compound, symmetry, case, method, remark, result
ruthenium (0001) bearing a complete H adlayer in the fcc positions, -, "F atom (bonded to 3 Ru of the surface; accepting an H bond from F) of reacted F2 (split into HF (with H from the slab, with no bond to the surface) and F (on Ru)), adsorbate coverage of 0.99 per nm²", r2SCAN ΔSCF on r2SCAN+rVV10 geometries, not checked against measurements; other products may be lower, "core-level F 1s binding-energy shift (relative to F bonded to F in gaseous F2, after adding the adsorbate-free surface's work function) -8.55 eV; initial-state part of the F 1s shift (relative to F bonded to F in gaseous F2, after adding the adsorbate-free surface's work function) -3.39 eV; final-state (screening) part of the F 1s shift (relative to F bonded to F in gaseous F2, after adding the adsorbate-free surface's work function) -5.16 eV"
β-Si3N4(0001) slab terminated by 6.0 NH2 and 6.0 NH per square nanometer of surface, -, "F atom (in F5Mo; bonded to Mo; 2.1 Å above the adsorbate-free surface's top heavy atom; one of 4 alike) of reacted MoF6 (split into F5H2MoN (with NH2 from the slab, with no bond to the surface) and F (on Si)), adsorbate coverage of 0.67 per nm²", HSE06 ΔSCF on r2SCAN+rVV10 geometries, "not checked against measurements; other products may be lower; less sure, as electrons probably drifted into a level that the hole pulls down", core-level F 1s binding-energy shift (relative to F bonded to Mo in gaseous MoF6) -4.16 eV
α-cristobalite SiO2 (101) with a trimethylsiloxy grafting density of 2.4 nm⁻² and a surface OH density of 2.4 nm⁻², -, "F atom (in C4F6; bonded to C; F-C 1.38 Å; one of 3 alike) of reacted hexafluorobutadiene (turned into C5H3F6 (with CH3 from the slab, on Si)), adsorbate coverage of 0.61 per nm²", HSE06 ΔSCF on r2SCAN+rVV10 geometries, not checked against measurements; one of several forms of this termination; other products may be lower, "core-level F 1s binding-energy shift (relative to F bonded to C in gaseous C4F6, 1.31 Å from its heavy neighbour) -3.15 eV"
"TiN(111), with a full layer of O in the places of the next N, and H on one O in three", -, "F atom (in C4HF5, which has no bond to the surface; bonded to C; F-C 1.32 Å; one of 4 alike) of reacted hexafluorobutadiene (split into C4HF5 (with H from the slab, with no bond to the surface) and HF (with H from the slab, with no bond to the surface)), coverage 1.08 per nm²", PBEsol ΔSCF on r2SCAN+rVV10 geometries, not checked against measurements; an idealized termination; other products may be lower, "core-level F 1s binding-energy shift (relative to F bonded to C in gaseous C4F6, 1.31 Å from its heavy neighbour, after adding the adsorbate-free surface's work function) -3.62 eV"
OH/4H-SiC(0001) (1 OH on every top-layer Si), -, "F atom (in HF, which has no bond to the surface; bonded to H; accepting an H bond from O, donating an H bond to O) of reacted F2 (split into F (on Si) and HF (with H from the slab, with no bond to the surface)), adsorbate coverage of 1.02 per nm²", r2SCAN ΔSCF on r2SCAN+rVV10 geometries, not checked against measurements; an idealized termination; other products may be lower, core-level F 1s binding-energy shift (relative to F bonded to F in gaseous F2) -6.15 eV; initial-state part of the F 1s shift (relative to F bonded to F in gaseous F2) -4.37 eV; final-state (screening) part of the F 1s shift (relative to F bonded to F in gaseous F2) -1.78 eV
"Mo(110), with half a layer of O in threefold hollows (2×1)", -, "F atom (bonded to Hf; one of 2 alike) of intact adsorbed HfF4, coverage 0.89 per nm²", r2SCAN ΔSCF on r2SCAN+rVV10 geometries, not checked against measurements, "core-level F 1s binding-energy shift (relative to F bonded to Hf in gaseous HfF4, after adding the adsorbate-free surface's work function) -2.60 eV; initial-state part of the F 1s shift (relative to F bonded to Hf in gaseous HfF4, after adding the adsorbate-free surface's work function) -0.81 eV; final-state (screening) part of the F 1s shift (relative to F bonded to Hf in gaseous HfF4, after adding the adsorbate-free surface's work function) -1.79 eV"
clean C54-TiSi2(001), -, "F atom (bonded to C; F-C 1.30 Å) of intact adsorbed hexafluorobutadiene, adsorbate coverage of 0.64 per nm²", r2SCAN ΔSCF on r2SCAN+rVV10 geometries, "not checked against measurements; the thin slab distorts; the surface is metastable, as it has a lower form; at best metastable, as a reacted form is lower; a charge-transfer final state, so the main line may lie higher", "core-level F 1s binding-energy shift (relative to F bonded to C in gaseous C4F6, 1.31 Å from its heavy neighbour, after adding the adsorbate-free surface's work function) -1.90 eV; final-state (screening) part of the F 1s shift (relative to F bonded to C in gaseous C4F6, 1.31 Å from its heavy neighbour, after adding the adsorbate-free surface's work function) -2.11 eV"
clean (111) surface of iridium, -, "F atom (bonded to Ir of the surface) of the adsorbed product of the step MoF6 → MoF5* + F*, adsorbate coverage of 0.98 per nm²", r2SCAN ΔSCF on r2SCAN+rVV10 geometries, not checked against measurements; the product may have lower forms, "core-level F 1s binding-energy shift (relative to F bonded to Mo in gaseous MoF6, after adding the adsorbate-free surface's work function) -5.89 eV; initial-state part of the F 1s shift (relative to F bonded to Mo in gaseous MoF6, after adding the adsorbate-free surface's work function) -2.71 eV; final-state (screening) part of the F 1s shift (relative to F bonded to Mo in gaseous MoF6, after adding the adsorbate-free surface's work function) -3.18 eV"
diamond cubic Si, Fd-3m, "nearest-neighbor C_{Si}–F_{i} pair, charge +1, atom: F with 2 Si at 1.74 to 1.79 Å, part of the defect", r2SCAN ΔSCF, "such values missed their lab check, which had only other elements; one k-point can split like atoms by about 0.3 eV", core-level F 1s binding-energy shift (relative to interstitial F at charge +1) 0.03 eV; initial-state part of the F 1s shift (relative to interstitial F at charge +1) 0.07 eV; final-state (screening) part of the F 1s shift (relative to interstitial F at charge +1) -0.04 eV
clean m-HfO2(-111), -, "F atom (in F5W; bonded to W; F-W 1.86 Å; one of 2 alike) of reacted WF6 (split into F5W (on Hf and O) and F (on Hf)), adsorbate coverage of 0.76 per nm²", HSE06 ΔSCF on r2SCAN+rVV10 geometries, not checked against measurements; other products may be lower, core-level F 1s binding-energy shift (relative to F bonded to W in gaseous WF6) -3.83 eV
"hydroxylated α-Al2O3(0001), with 15.3 bridging OH per nm²", -, "F atom (bonded to W; accepting an H bond from O; one of 4 alike) of intact adsorbed WOF4, coverage 0.73 per nm²", PBEsol ΔSCF on r2SCAN+rVV10 geometries, "not checked against measurements; less sure, as electrons probably drifted into a level that the hole pulls down", core-level F 1s binding-energy shift (relative to F bonded to W in gaseous WOF4) -2.30 eV
bare amorphous InGaZnO4, -, "F atom (bonded to Ga of the surface; F-surface Ga 1.75 Å) of reacted NF3 (split into NO (with O from the slab, on O), F (on In and Zn) and 2 × F (on Ga)), coverage 0.86 per nm²", r2SCAN ΔSCF on r2SCAN+rVV10 geometries, "not checked against measurements; one small patch, and a learned potential made the glass; other products may be lower", core-level F 1s binding-energy shift (relative to F bonded to N in gaseous NF3) -4.83 eV; initial-state part of the F 1s shift (relative to F bonded to N in gaseous NF3) -3.27 eV; final-state (screening) part of the F 1s shift (relative to F bonded to N in gaseous NF3) -1.56 eV
"bare (010) surface of NiSi (space group Pnma, b < a and b < c)", -, "F atom (bonded to Si of the surface) of adsorbed atomic F, adsorbate coverage of 0.89 per nm²", RPBE ΔSCF on r2SCAN+rVV10 geometries, "not checked against measurements; the thin slab distorts; the surface is metastable, as it has a lower form", "core-level F 1s binding-energy shift (relative to F bonded to H in gaseous HF, after adding the adsorbate-free surface's work function) -4.74 eV"
clean m-ZrO2(-111), -, "F atom (bonded to 3 Zr of the surface) of reacted F2 (split into 2 × F (on Zr)), adsorbate coverage of 0.75 per nm²", HSE06 ΔSCF on r2SCAN+rVV10 geometries, not checked against measurements; other products may be lower, core-level F 1s binding-energy shift (relative to F bonded to F in gaseous F2) -6.41 eV
diamond-cubic Ge, Fd-3m, "nearest-neighbor C_{Ge}–F_{i} pair, at the measured lattice, charge -1, atom: F with 4 Ge at 2.11 to 2.58 Å and 1 C at 2.67 Å, part of the defect", PBEsol ΔSCF on r2SCAN geometries, "such values missed their lab check, which had only other elements; one k-point can split like atoms by about 0.3 eV", core-level F 1s binding-energy shift (relative to interstitial F at charge -1) 0.77 eV
bare Cu(111), -, "F atom (bonded to Ta; F-Ta 1.84 Å) of intact adsorbed TaF5, coverage 1.14 per nm²", PBEsol ΔSCF on r2SCAN+rVV10 geometries, "not checked against measurements; a charge-transfer final state, so the main line may lie higher", "core-level F 1s binding-energy shift (relative to F bonded to Ta in gaseous TaF5, 1.84 Å from its heavy neighbour, after adding the adsorbate-free surface's work function) -2.91 eV"
pristine NiAl (110) facet, -, "F atom (bonded to Mo; F-Mo 1.87 Å) of intact adsorbed MoF6, adsorbate coverage of 1.08 per nm²", PBEsol ΔSCF on r2SCAN+rVV10 geometries, "not checked against measurements; partly dissociated, with a bond stretched by over 18%", "core-level F 1s binding-energy shift (relative to F bonded to Mo in gaseous MoF6, after adding the adsorbate-free surface's work function) -4.91 eV"
hydroxylated MgO(111) (13.1 bridging OH/nm²), -, "F atom (bonded to 3 Mg of the surface; accepting an H bond from O) of reacted HF (split into F (on Mg) and H2O (with OH from the slab, with no bond to the surface)), adsorbate coverage of 1.09 per nm²", r2SCAN ΔSCF on r2SCAN+rVV10 geometries, not checked against measurements; other products may be lower, core-level F 1s binding-energy shift (relative to F bonded to H in gaseous HF) -6.10 eV; initial-state part of the F 1s shift (relative to F bonded to H in gaseous HF) -3.22 eV; final-state (screening) part of the F 1s shift (relative to F bonded to H in gaseous HF) -2.88 eV
pristine RuAl (110) facet, -, "F atom (bonded to Al and 2 Ru of the surface) of reacted NF3 (split into N (on Al and Ru) and 3 × F (on Al and Ru)), adsorbate coverage of 1.00 per nm²", PBEsol ΔSCF on r2SCAN+rVV10 geometries, not checked against measurements; other products may be lower, "core-level F 1s binding-energy shift (relative to F bonded to N in gaseous NF3, after adding the adsorbate-free surface's work function) -5.57 eV"
clean (0001) surface of cobalt, -, "F atom (in F5Mo; bonded to Mo) of reacted MoF6 (split into F5Mo (on Co) and F (on Co)), adsorbate coverage of 1.19 per nm²", PBEsol ΔSCF on r2SCAN+rVV10 geometries, not checked against measurements; other products may be lower, "core-level F 1s binding-energy shift (relative to F bonded to Mo in gaseous MoF6, after adding the adsorbate-free surface's work function) -4.30 eV"
clean anatase TiO2(101), -, "F atom (bonded to 2 Ti of the surface) of reacted F2 (split into 2 × F (on Ti)), adsorbate coverage of 0.86 per nm²", HSE06 ΔSCF on r2SCAN+rVV10 geometries, not checked against measurements; other products may be lower, core-level F 1s binding-energy shift (relative to F bonded to F in gaseous F2) -6.45 eV